First-principles data

At the DFT-r2SCAN level, MgO<sub>3</sub>Ti in P-1 shows an electron band mass of 3.80 m_e. At the DFT-r2SCAN level, FeNpO<sub>6</sub>Tl in P-31c shows an electron band mass of 1.40 m_e.